Compound & Case & Theory & Remark & E$_{b}$(solute–V_Ru), neighbouring pair, positive for attraction [eV] \\
\hline
Ga on Ru's site in amorphous Ru80P20 & mean over sites & r2SCAN & not checked against measurements; a learned potential made the glass; sites were chosen for an easy hop of the host's atom & 0.24 \\